| crystal | space group | theory | remark | highest-frequency Γ mode without LO–TO splitting [1/cm] |
|---|---|---|---|---|
| Ni5Si | Cmmm | r²SCAN | without LO-TO splitting | 333 |